Simulation summary

Crystal	Space group	Method	Theoretical band gap [eV]
Ga5PN2Sb2	R3m, #160	HSE12s+SOC	0.0
MoTaS2Se2	P-6m2, #187	rVV10+SOC	0.0